When the Ti-V-Ru-Ni compound TiVRu₄Ni₂ in Cmmm is calculated with LDA (remark: doubtful: it includes the strain energy of another functional's geometry), the energy of mixing from VRu2Ni and TiRu2Ni in the P4/mmm structure is -2.778 meV/atom.